Calculated properties

Compound & Case & Theory & Remark & Isotropic ²⁰⁹Bi hyperfine coupling a [MHz] & Anisotropic ²⁰⁹Bi hyperfine constant b (A∥ = a + 2b) [MHz] \\
\hline
silicon (Si) & bismuth–nitrogen defect pair (Bi$_{\mathrm{Si}}$–N$_{\mathrm{i}}$), charge +1, spin 1/2, about Cs symmetry, nucleus: Bi with 4 Si at 2.64 to 2.77 Å, part of the defect, 3.38 Å from the atom with the most spin & r2SCAN on HSE06 geometries & sensitive to the k-mesh; the isotropic part lacks core polarization & 3474 & 64.2 \\